Task: estimate the DD-PBE0 on HSE06 geometries result for the Cd$_\text{Ga}$-In$_\text{Ga}$ associate in gallium mononitride (charge +1, spin 1, about C1 symmetry, nucleus: Ga with 4 N at 1.94 Å, 3.9 Å from the atom with the most spin) (remark: the isotropic part lacks core polarization).
Answer: isotropic ⁶⁹Ga hyperfine coupling a -40.7 MHz and axial ⁶⁹Ga hyperfine coupling b (A∥ = a + 2b) 1.16 MHz